Within r2SCAN, As1 Cr6 Ge5 Hf1 in Pm is found to have a volume of 15.0 Å³/atom.

Al6 Pd1 Pt2 in P-3m1 (wavelength: 532, thickness: 10) was studied in PBEsol, where its least plasma energy over polarisations equals 7.11 eV, its ratio of the second-greatest to the greatest of the three principal plasma energies equals 1, its width of the clear window above the lowest plasmon equals 0.00 eV, its reflectance at 532 nm equals 80 %, its plasmonic quality −ε1/ε2 at 532 nm equals 2.77 and its lightness L* equals 92.

The (101) surface of Sn3TeSe2 in P21/c was studied in r2SCAN+rVV10, where its surface energy equals 0.33 J/m2.

O9 Te3 W1 in P-3 was studied in r2SCAN+rVV10, where its net moment equals 0.00 μB/atom.

Within HSE06, SrB2O4 in Pccn is found to have a computed band gap of 7.38 eV.

C3 Nb2 Ti1 in Immm was studied in r2SCAN, where its bulk modulus equals 297 GPa.

Within r2SCAN, ordered Na<sub>1.5</sub>Li<sub>1.5</sub>As in P2<sub>1</sub>/m is found to have a net moment of 0.00 μB/atom.

Pt3 Zr1 in R-3m was studied in HSE06, intrinsic part, bands filled at 300 K, where its spin Hall conductivity in HSE06 equals 58 ħ/e S/cm and its spin Hall conductivity in HSE06 with the spin along its own flow equals 10 ħ/e S/cm.

Within r2SCAN, Au2 In1 Li4 Sn1 in R3m is found to have a least plasma energy over polarisations of 6.16 eV, a ratio of the second-greatest to the greatest of the three principal plasma energies of 1, a share of sunlight that a flat surface absorbs of 24 %, a transmittance of daylight through a film 10 nm thick of 69 %, a plasmonic quality −ε1/ε2 at 633 nm of 3.59 and a reflectance at 633 nm of 86 %.

Within r2SCANh, S4 Sn3 Sr1 in R3 is found to have an energy of formation of -0.96 eV/atom.

Within Boltzmann equation in PET-MAD, on a structure that the potential relaxed and DFT didn't, Cs1 Lu1 Mg2 Se4 in P-3m1 (temperature: 300) is found to have a share of the lattice thermal conductivity that is tunnelling between modes at 300 K by the Boltzmann equation in a learned potential of 2.00 %, a share of the heat-carrying phonons' scattering that is by four-phonon collisions at 300 K by the Boltzmann equation in a learned potential of 9.0 %, a free path beyond which half of the heat is carried at 300 K by the Boltzmann equation in a learned potential of 27.2 nm, a lattice thermal conductivity along a at 300 K by the Boltzmann equation in a learned potential of 5.21 W/(m K), a lattice thermal conductivity along b at 300 K by the Boltzmann equation in a learned potential of 5.21 W/(m K) and a lattice thermal conductivity along c at 300 K by the Boltzmann equation in a learned potential of 2.03 W/(m K).

Within r2SCAN, for the best-conducting or the mean polarisation, Bi1 Te3 Y4 in Pm-3m (remark: above a zero of ε1 at 1.68 eV that is too damped to count) is found to have an energy of the lowest plasmon for the best-conducting or the mean polarisation of 15.61 eV.

Ag3 As4 Cs1 Hg2 Se12 Sn1 in P1 was studied in r2SCAN+rVV10, where its shear modulus equals 9 GPa and its Young's modulus equals 25 GPa.

lead manganite in R3m was studied in r2SCAN+U, where its volume equals 12.4 Å³/atom.

a (0001)-oriented Ca1 O7 Pt3 surface in R-3 was studied in r2SCAN, where its ionization energy equals 6.40 eV.

NiO2 in Pnnm was studied in r2SCAN, where its net moment equals 0.00 μB/atom.

ordered ZnSb<sub>0.5</sub>As<sub>0.5</sub> in Pca2<sub>1</sub> (temperature: 600, bands: hse06, carriers: holes, doping: 19) was studied in perturbation theory (r2SCAN), where its electronic permittivity, as AMSET was given it equals 19.7.

The (001) surface of GdAuTi2O6 in Pmc21 was studied in r2SCAN, where its surface energy equals 0.83 J/m2.

Al1 Li1 O4 Ti1 in Imma (start: r²SCAN) was studied in G₀W₀@r2SCAN, where its least direct gap by G0W0 from r2SCAN equals 5.29 eV and its excess of the least direct gap over the band gap by G0W0 from r2SCAN equals 0.00 eV.

chalcopyrite lithium indium ditelluride was studied in G₀W₀@r2SCAN, where its least direct gap by G0W0 from r2SCAN equals 2.74 eV and its excess of the least direct gap over the band gap by G0W0 from r2SCAN equals 0.00 eV. In the lab, it shows a band gap of 1.5 eV (tetragonal, direct).

Ni1 O3 Rh1 in R-3 was studied in r2SCAN+U, where its largest atomic moment equals 1.55 μB and its lead of parallel spins over the best other order equals 76 meV per magnetic atom.

Within r2SCAN, Sc4AlO3 in P63/mmc is found to have a density of 3.98 g/cm³, an energy above competing phases of 116 meV/atom, a cohesive energy of 5.98 eV/atom and a states at Fermi level of 0.31 per eV per atom.

H12 Ir1 Na1 Ru1 Y2 in R3m was studied in HSE06, where its computed least direct gap equals 3.71 eV.

ordered AgInTe<sub>1.5</sub>Se<sub>0.5</sub> in C2 was studied in r2SCAN+rVV10, where its lattice thermal conductivity in its best direction at 300 K by the Boltzmann equation in r2SCAN equals 1.16 W/(m K).